HfZrO4 (No. 7), complex of the O self-interstitial and a substitutional Ta impurity at the Hf site (O_i–Ta_Hf), polar orthorhombic phase, Hf and Zr in alternate (001) planes, charge -1, atom: Ta with 8 O at 1.96 to 2.29 Å, part of the defect / HSE06 ΔSCF on r2SCAN geometries (remark: such values missed their lab check, which had only other elements; the frozen core may make Ta's shifts 10 to 20% too large) / Ta 4f core-level shift with respect to Ta_Hf in the +1 charge state -0.55 eV